La₅LuIn₂N₂ (lanthanum lutetium indium nitride) (space group I4/mmm, no. 139) / GGA-PBEsol / compression modulus 75 GPa
intermetallic CaMgAgLa (space group F4̄3m, no. 216) / GGA-PBEsol / compression modulus 40 GPa
BeAgVO₄ (beryllium silver vanadium oxide) (space group I4̄, no. 82) / GGA-PBEsol / compression modulus 79 GPa
LuNbO4 (space group F-43m) / SevenNet-0 (machine-learned potential) / compression modulus 65 GPa
Cr2MoFe (space group Fm-3m) / GGA-PBEsol (remark: not the ground state) / compression modulus 247 GPa
SrCaAuSb (strontium calcium gold antimonide) (space group F4̄3m, no. 216) / HSE / compression modulus 43 GPa
SrIrAs (strontium iridium arsenide) (space group P6₃/mmc, no. 194) / HSE / compression modulus 91 GPa
B3 titanium nitride / GGA-PBEsol / compression modulus 216 GPa; vs lab value: TiN (rock-salt, Fm-3m): bulk modulus = 318 GPa
intermetallic IrCu₂Al (space group P2/m, no. 10) / PET-OMAD-S (machine-learned potential) / compression modulus 185 GPa
ordered Mg₀.₂₅Hg₀.₁₂₅Zn₀.₆₂₅Se (space group P3m1, no. 156) / PET-OMat-S+D3(BJ) (machine-learned potential) / compression modulus 56 GPa
ordered FrAu₃Se₁.₅S₀.₅ (space group Cm, no. 8) / PET-MAD-S 1.6+D3(BJ) (machine-learned potential) (remark: doubtful: it relaxed to a cell whose proportions differ from the given one's by over 8%) / compression modulus 17 GPa
Ba₄Mg₂PdAuSn₄ (space group Imm2, no. 44) / PET-OMat-S (machine-learned potential) / compression modulus 32 GPa
RuGe (ruthenium germanide) (space group Pm3̄m, no. 221) / DFT-LDA / compression modulus 252 GPa
tetragonal lanthanum fluoride selenide / GGA-PBEsol / compression modulus 91 GPa
BeZnSi₂Sb₄ (space group I4̄, no. 82) / GGA-PBEsol / compression modulus 59 GPa
SrAuZnSi₂ (strontium gold zinc silicide) (space group I4̄m2, no. 119) / GGA-PBEsol / compression modulus 88 GPa